Calculated properties

Calculations on TiTa2Mo3 (No. 123) with DFT (PBEsol) yield a density of states within about 0.4 eV of the Fermi energy of 1.057 states/eV per atom.
With r2SCAN meta-GGA, we obtain for a neutral Zn vacancy in a sheet of CdZn2Se3 (36-site supercell) a distance between the outermost atomic planes of 3.423 Å, an average outward breathing displacement of the defect's nearest neighbours of 0.178 Å and a largest displacement of a host atom of 0.381 Å.
With r2SCAN meta-GGA, we obtain for the (11-20) surface plane of BaGaAl (No. 187) (4.4 Å slab) a CBM depth below vacuum of 2.8 eV.
Calculations on a neutral Ba vacancy in BaCuN (No. 131) (24-atom supercell, referenced to the pure elements) with PET-OMAD-S+D3(BJ) (machine-learned potential) yield an E_form of 4.0 eV.
With r2SCAN meta-GGA, we obtain for the (100) surface plane of ZrNiGe (No. 62) (9.8 Å slab) a workfunction of 4.5 eV.
Calculations on a (110) surface slab of MgInSnBi (film thickness ~7 Å, plane indexed on the ordered lattice) with vdW-DF3-opt1 yield a workfunction of 4.2 eV.
Calculations on Ga incorporated on the Si sublattice in Ca4Al3Si (No. 25) (1 in every 4 substituted) with BEEF-vdW yield a substitution energy E_sub of 0.1 eV.
Calculations on Sn incorporated on the Ga sublattice (site 2 of 2) in GaAl3As4 (No. 156) (x_Sn = 25%) with HSE06 hybrid DFT yield a computed maximum gap around the Fermi energy of 0.267 eV, a computed HOMO-LUMO gap of 0.089 eV, a net magnetic moment of the simulation cell (spin only) of 1 Bohr magnetons and a largest on-site spin moment of 0.198 Bohr magnetons. In experiments on undoped Ga0.25Al0.75As (alloy, F-43m), the band gap is 2.0 eV (300 K, indirect, Schottky barrier photoresponse).
With SCAN+rVV10, we obtain for Sb incorporated on the Ge sublattice in GeSi6C (No. 38) (1 in every 4 substituted) (remark: doubtful: it includes the strain energy of another functional's geometry) a substitution energy E_sub of 1.0 eV.
Calculations on Sc2RuGeSi (No. 12) with DFT (PBEsol) (remark: without LO-TO splitting) yield a top zone-centre optical mode of 430 1/cm.
With PBEsol+SOC, we obtain for the (100) surface plane of U2Ni2Sn (No. 127) (6.7 Å slab) a density of states within about 0.2 eV of the Fermi energy of 2.250 states/eV per atom, a largest on-site spin moment of 1.032 Bohr magnetons and a max. abs. orbital moment on a single atom of 1.101 Bohr magnetons.
Calculations on the (101) surface plane of Ti5Sb3 (No. 140) (7.2 Å slab) with r2SCAN meta-GGA yield a density of states within about 0.2 eV of the Fermi energy of 0.951 states/eV per atom.